compound	symmetry	method	remark	result
Li2MgCl4	Cmmm	DFT-LDA	-	CBM effective mass 0.36 mₑ
ordered CaMgSi0.5Ge0.5	Cm	vdW-DF3-opt2	doubtful: it includes the strain energy of another functional's geometry	energy relative to the ordered Pmc21 structure 0.039 meV per atom
Mn3P4	Immm	PBEsol+DMFT	-	calculated energy gap 0.00 eV
PuSi (plutonium monosilicide)	Pm-3m	GAM	-	density of states N(E) averaged over approximately EF ± 0.2 eV 2.874 states/eV per atom; Fermi-surface average of vF 1.388 10⁵ m/s; spin polarization around the Fermi energy 86.79 %; highest spin magnetic moment among all atomic sites 5.262 μ_B; total-energy difference E − E_Pnma 321.2 meV per atom
MgRhSi2	P2_1/m	PET-OMat-S (machine-learned potential)	-	lowest zone-center optical phonon frequency (negative if imaginary) 98.75 cm^-1
MgMn2Hg2Te5	Cm	PET-OMat-S (machine-learned potential)	-	VRH shear modulus G 11.92 GPa; aggregate Young's modulus Y (VRH) 32.17 GPa; Poisson's ratio νH in the Hill approximation 0.349; polycrystalline longitudinal elastic wave velocity vl 3.005 km s⁻¹; isotropic aggregate VS 1.446 km s⁻¹; ΘD (elastic) 149.2 K
Nb2WVS8	Pmm2	r2SCAN+D3(BJ)-ATM	-	volume per atom 18.9 Å3/atom
BiAsTe	Pnma	DFT (r2SCAN)	-	mass density 7.199 g cm⁻³; mean nearest-neighbor separation 2.784 angstrom; lattice parameter a 8.542 angstrom; cell length b 4.066 angstrom; c-axis length 10.93 angstrom; average nearest-neighbor distance at the 2-coordinate Te site 2.983 angstrom